## molybdenum trisulfide, ultrathin sheet, +1.5% uniaxial strain along the shortest lattice vector, other dimensions fixed
DFT-HSE06 results
remark: doubtful: the cells may differ in a second way, such as a distortion that only some of them made, so their differences needn't come from the stated change
calculated lowest direct band-gap energy E_dir: 2.138 eV

## ordered ZnS₀.₅Se₀.₅ [P3m1]
PBE0 results
calculated lowest direct band-gap energy E_dir: 3.534 eV

## Fe3CoZr2O8 [C2/c]
PBE+U results
a-axis length: 10.82 Å
b: 6.244 Å
lattice parameter c: 11.09 Å
β (conventional cell): 111.3 deg

## stannite copper manganese tin selenide [I4̄2m], under +5.4% shear between [001] and [100]
DFT-PBEsol results
mean NN distance: 2.421 Å
shortest Sn–neighbor distance in the first coordination shell: 2.598 Å
longest Sn bond length in the first coordination shell: 2.621 Å